Simulation summary

Task: estimate the r²SCAN result for substitutional Ga on the Si site adjacent to H in an interstitial position in 4H-silicon carbide (4H phase, q = 0, Si lattice site with 4 Si–C distances of 1.89–1.90 Å).
Answer: Bader atomic charge at a single C site (distance to defect centre: 1.7 Å) -2.04 e, Bader atomic charge at a single C site (distance to defect centre: 1.9 Å) -2.51 e, ⟨q_Bader⟩ over 2 C atoms at 2.4 Å from the defect centre -2.51 e, ⟨q_Bader⟩ over 2 Si atoms at 2.8 Å from the defect centre 2.79 e, ⟨q_Bader⟩ over 3 Si atoms at 2.9 Å from the defect centre 2.77 e and ⟨q_Bader⟩ over 2 C atoms at 3.2 Å from the defect centre -2.76 e

Q: What does r²SCAN on r²SCAN+rVV10 geometries give for a C atom (bonded to 2 H, O and C; one of 3 alike) of intact adsorbed (3-aminopropyl)triethoxysilane on Ru(0001), with a full layer of H in fcc hollows (coverage 0.63 per nm²) (remark: at best metastable, as a reacted form is lower)?
A: The atoms-in-molecules (AIM) charge on C in the ground state is 0.52 e, the Q_Bader of C (final state, incl. core-hole charge) is -0.57 e, the increase in the adsorbate's Bader electron population with the core hole (an overestimate of the charge transfer) is 0.21 and the range of initial-state C 1s core-level shifts among like atoms (max − min) is 0.14 eV.

Q: What does r²SCAN on r²SCAN+rVV10 geometries give for a C atom (bonded to N and 3 C) of intact adsorbed Ta(NtBu)(NEt2)3 on p(2×2) asymmetric-dimer reconstruction of clean Si(100) (surface concentration Γ = 0.42 nm⁻²) (remark: at best metastable, as a reacted form is lower)?
A: The atoms-in-molecules (AIM) charge on C in the ground state is 0.44 e, the Q_Bader of C (final state, incl. core-hole charge) is -0.67 e and the increase in the adsorbate's Bader electron population with the core hole (an overestimate of the charge transfer) is 0.24.

Q: What does r²SCAN on r²SCAN+rVV10 geometries give for a C atom (bonded to 3 H and O) of intact adsorbed MeOH on hydroxylated α-Al2O3(1-102), with 4.1 terminal OH and 4.1 bridging OH per nm² (coverage 0.82 per nm²)?
A: The atoms-in-molecules (AIM) charge on C in the ground state is 0.46 e, the Q_Bader of C (final state, incl. core-hole charge) is -0.62 e and the increase in the adsorbate's Bader electron population with the core hole (an overestimate of the charge transfer) is 0.13.

Q: What does r²SCAN on r²SCAN+rVV10 geometries give for a C atom (bonded to H, 2 C and Ni) of intact adsorbed NiCp2 on bare Mo(110) (coverage 0.89 per nm²) (remark: partly dissociated, with a bond stretched by over 18%; at best metastable, as a reacted form is lower)?
A: The atoms-in-molecules (AIM) charge on C in the ground state is -0.11 e, the Q_Bader of C (final state, incl. core-hole charge) is -1.21 e and the increase in the adsorbate's Bader electron population with the core hole (an overestimate of the charge transfer) is 0.93.

Q: What does r²SCAN on r²SCAN+rVV10 geometries give for a C atom (bonded to 3 H and C; one of 2 alike) of intact adsorbed SiH3(NEt2) on (2×2) phase of fcc-site O on Ir(111) at 1/4 ML coverage (surface concentration Γ = 0.98 nm⁻²) (remark: at best metastable, as a reacted form is lower)?
A: The atoms-in-molecules (AIM) charge on C in the ground state is 0.05 e, the Q_Bader of C (final state, incl. core-hole charge) is -1.10 e, the increase in the adsorbate's Bader electron population with the core hole (an overestimate of the charge transfer) is 0.37 and the range of initial-state C 1s core-level shifts among like atoms (max − min) is 0.32 eV.

Q: What does r²SCAN on r²SCAN+rVV10 geometries give for a C atom (in C9H17HfN2; bonded to 3 H and N; C-N 1.45 Å; one of 3 alike) of reacted HfCp(NMe2)3 (split into C9H17HfN2 (on O) and C2H6N (on Sn)) on bare rutile SnO2(110) (coverage 0.78 per nm²) (remark: other products may be lower)?
A: The atoms-in-molecules (AIM) charge on C in the ground state is 0.36 e, the Q_Bader of C (final state, incl. core-hole charge) is -0.72 e, the increase in the adsorbate's Bader electron population with the core hole (an overestimate of the charge transfer) is 0.24 and the range of initial-state C 1s core-level shifts among like atoms (max − min) is 0.64 eV.

Q: What does r²SCAN on r²SCAN+rVV10 geometries give for a C atom (in C8H24N4Ta; bonded to 3 H and N; one of 8 alike) of the adsorbed product of the step Ta(NMe2)5 → Ta(NMe2)4* + NMe2* on p(2×2) asymmetric-dimer reconstruction of clean Ge(100) (surface concentration Γ = 0.78 nm⁻²) (remark: the product may have lower forms)?
A: The atoms-in-molecules (AIM) charge on C in the ground state is 0.38 e, the Q_Bader of C (final state, incl. core-hole charge) is -0.74 e, the increase in the adsorbate's Bader electron population with the core hole (an overestimate of the charge transfer) is 0.23 and the range of initial-state C 1s core-level shifts among like atoms (max − min) is 0.30 eV.

Task: estimate the r²SCAN on r²SCAN+rVV10 geometries result for a C atom (in a molecule with no bond to the surface; bonded to 2 H and 2 C; one of 2 alike) of intact adsorbed butanal on α-cristobalite SiO2(101) with OSiMe3 and OH coverages of 2.4 and 2.4 nm⁻² (surface concentration Γ = 0.61 nm⁻²) (remark: one of several forms of this termination; at best metastable, as a reacted form is lower).
Answer: atoms-in-molecules (AIM) charge on C in the ground state 0.03 e, Q_Bader of C (final state, incl. core-hole charge) -1.07 e, increase in the adsorbate's Bader electron population with the core hole (an overestimate of the charge transfer) 0.08 and range of initial-state C 1s core-level shifts among like atoms (max − min) 0.14 eV

Q: What does r²SCAN on r²SCAN+rVV10 geometries give for a C atom (bonded to 2 H, C and S) of intact adsorbed BuSH on bare W(110) (coverage 0.88 per nm²) (remark: at best metastable, as a reacted form is lower)?
A: The atoms-in-molecules (AIM) charge on C in the ground state is -0.17 e, the Q_Bader of C (final state, incl. core-hole charge) is -1.08 e and the increase in the adsorbate's Bader electron population with the core hole (an overestimate of the charge transfer) is 0.69.

Q: What does r²SCAN on r²SCAN+rVV10 geometries give for a C atom (bonded to 3 H and C; 2.0 Å above the adsorbate-free surface's top heavy atom; one of 2 alike) of intact adsorbed AlEt3 on pristine (0001) facet of β-phase Si3N4 (surface concentration Γ = 0.67 nm⁻²) (remark: the surface is metastable, as it has a lower form; at best metastable, as a reacted form is lower)?
A: The atoms-in-molecules (AIM) charge on C in the ground state is -0.03 e, the Q_Bader of C (final state, incl. core-hole charge) is -1.08 e, the increase in the adsorbate's Bader electron population with the core hole (an overestimate of the charge transfer) is 0.19 and the range of initial-state C 1s core-level shifts among like atoms (max − min) is 0.39 eV.

Q: What does r²SCAN on r²SCAN+rVV10 geometries give for a C atom (in C4H10AlO; bonded to 3 H and Al) of reacted AlMe2(OiPr) (split into C4H10AlO (on Al and N) and CH3 (on Al)) on AlN(10-10) (clean surface) (surface concentration Γ = 0.59 nm⁻²) (remark: other products may be lower)?
A: The atoms-in-molecules (AIM) charge on C in the ground state is -0.68 e, the Q_Bader of C (final state, incl. core-hole charge) is -1.36 e and the increase in the adsorbate's Bader electron population with the core hole (an overestimate of the charge transfer) is 0.16.

Task: estimate the r²SCAN on r²SCAN+rVV10 geometries result for a C atom (bonded to 2 C and F, and to Mg of the surface) of intact adsorbed hexafluorobutadiene on MgO(100) (clean surface) (surface concentration Γ = 0.71 nm⁻²) (remark: at best metastable, as a reacted form is lower).
Answer: atoms-in-molecules (AIM) charge on C in the ground state 0.25 e, Q_Bader of C (final state, incl. core-hole charge) -0.61 e and increase in the adsorbate's Bader electron population with the core hole (an overestimate of the charge transfer) 0.20

Q: What does r²SCAN on r²SCAN+rVV10 geometries give for a C atom (in CO; bonded to O, and to N and Si of the surface) of reacted CO (turned into CH2NO (with NH2 from the slab, on Si)) on amorphous Si2N2O terminated with 1.7 NH2, 3.4 OH and 3.4 NH per nm² (surface concentration Γ = 0.85 nm⁻²) (remark: one small patch, and a learned potential made the glass; the surface is metastable, as it has a lower form; other products may be lower)?
A: The atoms-in-molecules (AIM) charge on C in the ground state is 0.87 e.

Task: estimate the r²SCAN on r²SCAN+rVV10 geometries result for a C atom (in CH3; bonded to 3 H, and to 3 Ta of the surface; one of 2 alike) of the adsorbed product of the step AlMe2* → AlMe* + Me* (earlier: AlMe3 monomer dissociates at its bond to Me) on bare Ta(110) (coverage 0.81 per nm²) (remark: the product may have lower forms).
Answer: atoms-in-molecules (AIM) charge on C in the ground state -0.69 e, Q_Bader of C (final state, incl. core-hole charge) -1.36 e, increase in the adsorbate's Bader electron population with the core hole (an overestimate of the charge transfer) 0.59 and range of initial-state C 1s core-level shifts among like atoms (max − min) 0.05 eV

Q: What does r²SCAN on r²SCAN+rVV10 geometries give for a C atom (bonded to H and 2 C; one of 3 alike) of intact adsorbed pyridine on clean h-La2O3(0001) surface (surface concentration Γ = 0.83 nm⁻²)?
A: The atoms-in-molecules (AIM) charge on C in the ground state is -0.09 e and the range of initial-state C 1s core-level shifts among like atoms (max − min) is 0.33 eV.

Task: estimate the r²SCAN on r²SCAN+rVV10 geometries result for a C atom (bonded to 3 H and C; 3.4 Å above the adsorbate-free surface's top heavy atom) of intact adsorbed AlEt3 on pristine cobalt (0001) substrate (surface concentration Γ = 1.19 nm⁻²) (remark: partly dissociated, with a bond stretched by over 18%; at best metastable, as a reacted form is lower).
Answer: atoms-in-molecules (AIM) charge on C in the ground state 0.04 e, Q_Bader of C (final state, incl. core-hole charge) -1.07 e and increase in the adsorbate's Bader electron population with the core hole (an overestimate of the charge transfer) 0.52

Task: estimate the r²SCAN on r²SCAN+rVV10 geometries result for a C atom (in C5H14NOSn; bonded to 3 H and N; one of 2 alike) of the adsorbed product of the step O-Sn(iPr)(NMe2)2* + H2O → O-Sn(iPr)(NMe2)(OH)* + HNMe2 (earlier: Sn(iPr)(NMe2)3 binds at O-H and loses NMe2 as HNMe2) on hydroxylated (0001) surface of wurtzite ZnO with 5.6 bridging OH groups per nm² (surface concentration Γ = 0.92 nm⁻²) (remark: the slab has an unscreened polarization field; the product may have lower forms).
Answer: atoms-in-molecules (AIM) charge on C in the ground state 0.29 e, Q_Bader of C (final state, incl. core-hole charge) -0.79 e, increase in the adsorbate's Bader electron population with the core hole (an overestimate of the charge transfer) 0.16 and range of initial-state C 1s core-level shifts among like atoms (max − min) 0.17 eV

Task: estimate the r²SCAN on r²SCAN+rVV10 geometries result for a C atom (in CH3; bonded to 3 H, and to 3 Rh of the surface; one of 2 alike) of the adsorbed product of the step AlMe2* → AlMe* + Me* (earlier: AlMe3 monomer dissociates at its bond to Me) on pristine rhodium (111) substrate (surface concentration Γ = 1.01 nm⁻²) (remark: the product may have lower forms).
Answer: atoms-in-molecules (AIM) charge on C in the ground state -0.37 e, Q_Bader of C (final state, incl. core-hole charge) -1.16 e and increase in the adsorbate's Bader electron population with the core hole (an overestimate of the charge transfer) 0.74

Q: What does r²SCAN give for an extra C atom in amorphous Al60Ti40 (in one cell, at the most stable site, with nearby atoms Al 2.04, Ti 2.06, Ti 2.06, Al 2.08, Ti 2.19, Ti 2.23 Å away) (remark: a learned potential made the glass)?
A: The q_Bader(C) is -2.55 e, the estimated carbon partial volume v_C is 3.1 Å^3, the change in supercell magnetic moment upon C insertion is -1.35 μ_B and the maximum host-atom displacement (Al atom) is 0.23 Å.

Task: estimate the r²SCAN on r²SCAN+rVV10 geometries result for a C atom (in C2H6In; bonded to 3 H and In; one of 2 alike) of the adsorbed product of the step InMe3 → InMe2* + Me* on pristine rutile TiO2(110) (surface concentration Γ = 0.87 nm⁻²) (remark: the product may have lower forms).
Answer: atoms-in-molecules (AIM) charge on C in the ground state -0.35 e, Q_Bader of C (final state, incl. core-hole charge) -1.19 e, increase in the adsorbate's Bader electron population with the core hole (an overestimate of the charge transfer) 0.20 and range of initial-state C 1s core-level shifts among like atoms (max − min) 0.22 eV

Q: What does r²SCAN on r²SCAN+rVV10 geometries give for a C atom (bonded to 2 O and C) of intact adsorbed EtCOOH on hydroxylated (-111) surface of monoclinic ZrO2 with 4.5 bridging OH groups per nm² (surface concentration Γ = 0.75 nm⁻²) (remark: at best metastable, as a reacted form is lower; a bond of the surface opens; less sure, as electrons probably drifted into a level that the hole pulls down)?
A: The Q_Bader of C (final state, incl. core-hole charge) is 0.50 e and the increase in the adsorbate's Bader electron population with the core hole (an overestimate of the charge transfer) is 0.24.

Task: estimate the r²SCAN on r²SCAN+rVV10 geometries result for a C atom (bonded to 3 H and In, and to Ta of the surface; one of 2 alike) of intact adsorbed InMe3 on adsorbate-free cubic-phase TaN(100) with structural distortion (surface concentration Γ = 0.65 nm⁻²) (remark: the thin slab distorts; the surface is metastable, as it has a lower form; at best metastable, as a reacted form is lower).
Answer: atoms-in-molecules (AIM) charge on C in the ground state -0.51 e, Q_Bader of C (final state, incl. core-hole charge) -1.24 e and increase in the adsorbate's Bader electron population with the core hole (an overestimate of the charge transfer) 0.42

Q: What does r²SCAN on r²SCAN+rVV10 geometries give for a C atom (bonded to 2 O, and to Ge of the surface) of intact adsorbed CO2 on clean, dimerized Si0.5Ge0.5(100) with p(2x2) dimer buckling (surface concentration Γ = 0.82 nm⁻²) (remark: one random arrangement of the alloy)?
A: The atoms-in-molecules (AIM) charge on C in the ground state is 1.39 e.